Calculated properties

Crystal; Symmetry; Case; Method; Result; experiment
BaSrZn2O2S2; Amm2; (010) face, d_slab = 5.8 Å; GGA-PBE; VBM depth below vacuum 4.4 eV; -
HfO2 (hafnium(IV) oxide); -; (100)-oriented film, thickness ≈ 7 Å; BLYP; electron affinity 1.9 eV; -
MgSb2; P2_1/m; (010) face, d_slab = 6.1 Å; GGA-PBEsol; vacuum work function 4.1 eV; -
AuTl2; I4/mcm; (101) face, d_slab = 8.9 Å; GGA-PBEsol; density of states N(E) averaged over approximately E_F ± 0.2 eV 0.406 states/eV per atom; -
rocksalt sodium iodide; -; -; PET-OMat-S+D3(BJ) (machine-learned potential); formation energy -1.5 eV/atom; formation enthalpy = -287.9 kJ/mol, or -1.492 eV/atom (rock salt (B1), 298 K)
Fe12Pt2SiGe; I4/mmm; -; MACE-MPA-0 (machine-learned potential); volume 12 Å³ per atom; -
K2Se; I4/mmm; neutral Se vacancy, under +1.5% of biaxial strain in the (001) plane, 24-atom cell; GGA-PBEsol; "average outward displacement of the defect's nearest neighbors 0.108 Å; maximum host-atom displacement 0.108 Å"; -
In5Sb4Bi; Imm2; (100) face, d_slab = 7.0 Å; AM05; calculated smallest direct gap 0.357 eV; -
TiRuO4; I4_1md; (110) face, d_slab = 4.6 Å; GGA-PBEsol; specific surface energy 1.3 J/m²; -
beta1-NiZn; P4/mmm; -; GGA-PBEsol; formation energy -0.3 eV/atom; -
WGe2 (tungsten digermanide); I4/mmm; (001) face, d_slab = 4.1 Å; PW91; vacuum work function 4.5 eV; -
Mn2Co21B6; Fm-3m; neutral Mn interstitial, 29-atom cell; GGA-PBEsol; maximum host-atom displacement 0.100 Å; -
Cu3SbSe4; I-42m; (100) surface, 5.7 Å film; GGA-PBE; density of states N(E) averaged over approximately E_F ± 0.2 eV 0.532 states/eV per atom; -
TiAl4; C2/m; -; GGA-PBE; formation energy -0.2 eV/atom; -
MgZn2O3; R3; copper substitutional on zinc (site 2 of 2), substituted fraction x = 1/8; MS2; "total spin moment m_s of the cell 1 Bohr magnetons; largest on-site spin moment 0.715 Bohr magnetons"; -
FeB-type titanium monosilicide; -; neutral titanium vacancy, cell size N_atoms = 32; r²SCAN; density of states N(E) averaged over approximately E_F ± 0.4 eV 0.462 states/eV per atom; -
HfZrCu; I4mm; -; PET-MAD-S 1.6 (machine-learned potential); K_0 103 GPa; -
orthorhombic MgSiN2; Pna21; (010) surface, 13.0 Å film; GGA-PBE; electron affinity 2.5 eV; -
HfZrTi2O8; Pm; phosphorus substitutional on oxygen (site 7 of 8), substituted fraction x = 1/16; SCAN; "calculated widest gap in the density of states around E_F 1.284 eV; calculated energy gap between occupied and unoccupied states 1.284 eV"; -
In2AlGa3Sb2As4; C2; -; PET-OMAD-S+D3(BJ) (machine-learned potential); formation energy -0.1 eV/atom; -
TiV2WO10; Pmn2_1; -; r2SCAN+rVV10; volume 15 Å³ per atom; -
GaAlN2; R-3m; (11-20) face, d_slab = 4.4 Å; GGA-PBEsol; vacuum work function 4.5 eV; -
α-titanous chloride; R-3; -; rev-vdW-DF2; formation energy -1.8 eV/atom; formation enthalpy = -691 kJ/mol, or -1.79 eV/atom (α, BiI3 type)
Bi2Sb2Se3Te3; C2/m; -; PET-MAD-S 1.6+D3(BJ) (machine-learned potential); formation energy -0.3 eV/atom; -